Calculated properties

We ran rVV10 on ordered TiS0.5Se0.5Te [R3m] (cell parameters taken from Mo2SSeTe2) and found that its average nearest-neighbor distance ⟨dNN⟩ is 2.586 Å and its average Ti-site bond length (6 nearest neighbors) is 2.646 Å.
We ran r²SCAN on NbWMo2 [Imm2] and found that its total EPC strength λ is 0.239 and its average distance an electron travels between collisions at 300 K is 20.22 nm.
We ran BLYP on AlGa2PAs2 [I-4m2] (+3% uniaxial strain along [100], other dimensions held) and found that its computed Eg^dir is 0.906 eV.
We ran WC on Sr2OTe [P4/nmm] (on the lattice of Ba2OTe) and found that its computed Eg^dir is 1.875 eV.
When Sr3SnSe4 [Cmmm] is calculated with PET-OMAD-S (machine-learned potential) (remark: without LO-TO splitting), the highest-frequency Γ mode without LO–TO splitting is 162 cm⁻¹.
When BaCdOSe [P63mc] is calculated with r²SCAN, the cell volume per atom is 25.5 Å^3/atom.
When Ca2MgNBi [P4/mmm] (on the lattice of Ca2MgNSb) is calculated with r²SCAN, the computed bandgap is 0.00 eV.
When CaMo2O5 [P21/m] (-1.5% biaxial strain in the (100) plane) is calculated with PBEsol (remark: doubtful: it relaxed to a cell whose proportions differ from the given one's by over 8%), the cell volume per atom is 12.6 Å^3/atom.